DFT results

r2SCAN+rVV10 gives a 5-layer stack of MoS2 in AbA CaC BcB CbC BcB stacking (sites lettered from the bottom, anions in capitals) (remark: not checked against measurements) a difference in mean electrostatic potential at the atomic sites (layer 2 minus layer 1, counted from the bottom) of 62.9 mV, an upward e⁻ transfer (layer 1 → layer 2) of -1.80 ×10¹² cm⁻², a difference in mean electrostatic potential at the atomic sites (layer 3 minus layer 2, counted from the bottom) of 55.8 mV, an upward e⁻ transfer (layer 2 → layer 3) of -1.77 ×10¹² cm⁻², a difference in mean electrostatic potential at the atomic sites (layer 4 minus layer 3, counted from the bottom) of -0.5 mV and an upward e⁻ transfer (layer 3 → layer 4) of 0.03 ×10¹² cm⁻².

optB86b-vdW gives a 3-layer stack of BN in Ab Bc Ca stacking (sites lettered from the bottom, anions in capitals) (remark: not checked against measurements) a difference in mean electrostatic potential at the atomic sites (layer 2 minus layer 1, counted from the bottom) of 161.9 mV and a difference in mean electrostatic potential at the atomic sites (layer 3 minus layer 2, counted from the bottom) of 119.0 mV.